## BeP2 (P21/c), +0.5% biaxial strain in the (010) plane
GGA-PBEsol results
average volume per atom: 16.1 Å^3/atom

## tetragonal barium lithium orthosilicate (Li₂BaSiO₄) (I4̄2m, no. 121), -2% biaxial strain in the (100) plane
r2SCAN+rVV10 results
me*: 0.60 m0

## monoclinic AlLa₂O₆Sc (C2/m, no. 12)
HSE06+BSE results
n_BSE(589 nm): 2.134

## Ba2InBi5 (I4mm), -3.6% uniaxial strain along [110], other dimensions held
HSE06 hybrid DFT results
D(E) averaged from about 0.2 eV below to about 0.2 eV above EF: 0.539 states/eV per atom
strain energy: 5.861 meV per atom
uniaxial stress (+ tensile, − compressive): -1.630 GPa

## tetragonal Al₅Fe₄Ir (P4/mmm, no. 123), -0.8% biaxial strain in the (001) plane
GGA-PBEsol results
average volume per atom: 11.8 Å^3/atom

## SnGeO4 (I-4m2)
evGW0@r2SCAN results
calculated band gap: 3.94 eV

## rhombohedral Co₂Cu₃ (R3̄m, no. 166)
HSE12s results
magnetic moment per atom: 0.76 μ_B/atom

## orthorhombic In₂Os (Fddd, no. 70)
GGA-PBEsol results
lowest optical phonon frequency at Γ (imaginary shown as negative): 45.27 cm^-1

## trigonal Hg₃MgSe₃Te (P3m1, no. 156)
r2SCAN meta-GGA results
lowest optical phonon frequency at Γ (imaginary shown as negative): 16.58 cm^-1

## Fe5Pt4Ni (Pmmm), +3.6% biaxial strain in the (001) plane
EAM (force field) results
average volume per atom: 13.0 Å^3/atom

## trigonal Al₅Mo (P321, no. 150)
HSE12s results
calculated band gap: 0.00 eV

## monoclinic Ba₂GeS₃ (C2/c, no. 15)
DFT-LDA results
lowest optical phonon frequency at Γ (imaginary shown as negative): -90.48 cm^-1
orientationally averaged electronic relative permittivity εr,∞: 6.873
isotropically averaged refractive index n(λ → ∞): 2.622

## TiTa2Se4 (C2/m)
BEEF-vdW results
D(E) averaged from about 0.2 eV below to about 0.2 eV above EF: 0.517 states/eV per atom
spin polarization near the Fermi level: 36.53 %
highest spin moment of any atom: 1.003 μ_B

## tetragonal zirconium monosulfide (ZrS) (P4/nmm, no. 129), +2% uniaxial strain along [100], other dimensions held
HSE12s results
calculated band gap: 0.00 eV
observed: unstrained ZrS (NaCl type, Fm-3m): band gap 0 eV (a metal, no gap)

## orthorhombic Ru₃Ti (Imm2, no. 44)
PET-OMat-S (machine-learned potential) results
lowest optical phonon frequency at Γ (imaginary shown as negative): 90.65 cm^-1

## tetragonal Pd₃Pt₂ (I4/mmm, no. 139)
HSE06 hybrid DFT results
calculated band gap: 0.00 eV

## orthorhombic ordered Sn₀.₅Ge₀.₅Se (Pmn2₁, no. 31)
r2SCAN+rVV10 results
calculated band gap: 0.76 eV

## monoclinic IrO₈SSe (Cm, no. 8)
DFT-LDA results
magnetic moment per atom: 0.09 μ_B/atom

## SbGaO3 (Pm-3m)
GGA-PBEsol results
lowest optical phonon frequency at Γ (imaginary shown as negative): -279.1 cm^-1
birefringence Δn (ne − no): 0.000

## tetragonal HfTe (P4/nmm, no. 129), +3.6% biaxial strain in the (001) plane
HSE06+D3(BJ) results
remark: doubtful: it relaxed to a cell whose proportions differ from the given one's by over 8%
calculated band gap: 0.00 eV

## orthorhombic zinc metasilicate (ZnSiO₃) (Amm2, no. 38), on the lattice of ZnGeO3
SevenNet-0 (machine-learned potential) results
GH: 34.61 GPa
E_VRH: 85.05 GPa
Poisson's ratio (Voigt–Reuss–Hill average): 0.229
polycrystalline longitudinal elastic wave velocity vl: 5.561 km/s
isotropic aggregate VS: 3.298 km/s
Debye characteristic temperature from elastic data: 443.2 K

## rhombohedral AsHgP (R3m, no. 160)
TM results
remark: doubtful: the gap is so narrow that the bands may be crossed or inverted
calculated minimum direct energy gap: 1.052 eV

## triclinic Ag₂BeSSiTe₃ (P1, no. 1)
GGA-PBEsol results
hole conductivity effective mass (directional harmonic mean): 0.231 m0
optical transition energy (median): 3.857 eV

## PtAg6 (I4/mmm)
EAM (force field) results
GH: 35.76 GPa
E_VRH: 97.13 GPa
elastic constant C11: 196.9 GPa
elastic constant C12: 70.54 GPa
elastic constant C13: 96.28 GPa
elastic constant C33: 123.7 GPa